Simulation summary

hybrid DFT (HSE06) run on 2H-Se2W, H-vacancy pair (H_{i}–V_{W}) (remark: another spin is within 0.1 eV) finished: total spin moment for q = +1 = 0 μB, total spin moment for q = 0 = 1 μB, total spin moment for q = -1 = 0 μB